Computed values

Calculations on the etch step (*O)2(*SiH)SiF + HF(g) → (*O)(*SiH)SiF2 + *OH (HF breaking the Si-O back bond; O inserted in two of its back bonds) on Si(100)-(2×1), with one H on each dimer atom (1.18 nm² cell) with RPBE//r²SCAN+rVV10 (remark: r2SCAN+rVV10 missed its lab check on barriers) yield a barrier height ΔE‡ above the adsorbed pre-reaction complex of 0.96 eV, a transition-state energy relative to the separated reactants of 0.89 eV and a reverse barrier of 1.14 eV.